WO(C<sub>6</sub>H<sub>6</sub>)(ads) → W(C<sub>6</sub>H<sub>6</sub>)(ads) + O(ads) on the W(110) surface
functional: harmonic transition-state theory on optB88-vdW//rev-vdW-DF2
remark: the same calculation in rev-vdW-DF2 missed its lab check on barriers; an adsorbate's ring lies on the surface, and has nearly left its metal; the barrier may be far too high, as the path may not begin at the reactant's lowest pose
log10 of the forward rate constant in s⁻¹ at 200 °C: 1.6
log10 of the forward rate constant in s⁻¹ at 300 °C: 3.6
log10 of the forward rate constant in s⁻¹ at 400 °C: 5.1
300 °C reverse rate constant per site at unit coverages, log10(k/s⁻¹): 4.1

β-Si3N4 (space group P63/m), O on N's site next to a vacancy of N, on the N site with 3 Si neighbours at a mean 1.73 Å and the N site with 3 Si neighbours at a mean 1.74 Å, net spin 0 μB at charge +2 and 1 μB at charge +1, in a metastable form at charge +2
functional: HISS
remark: one charge is never the lowest (negative U); the pair isn't bound at some charges; from an extrapolated curve; such barriers missed their lab check, and real ones can be far lower
height of the crossing point above the initial-state minimum in the configuration coordinate diagram, electron capture at q = +2: 1.94 eV

indium zinc oxide (amorphous, 5 In per 1 Zn), O atom (neighbours Zn at 2.01 Å (which has 4 O), In at 2.09 Å (6 O), In at 2.13 Å (6 O), In at 2.35 Å (6 O)), undefected host, quenched structure no. 1, broadening width 1 eV, energies corrected to reproduce the experimental peak in ZnO
functional: r2SCAN with a full core hole
remark: not checked against measurements; a learned potential made the glass
X-ray absorption cross-section σ at O K-edge peak 1 of 2: 0.99 Mb
maximum cross-section σ<sub>max</sub> of O K-edge absorption peak 2 of 2: 0.90 Mb

one Ti adatom on O/Mo(110) (θ_O = 0.5 ML, 2×1 order, O in threefold hollows), any adsorbate–surface reaction included
functional: RPBE
remark: the same calculation in r2SCAN+rVV10 missed its lab check; it reacts with the surface, and a lower structure may well be missing
energy required to remove the adatom from the surface to vacuum as a free atom: 5.01 eV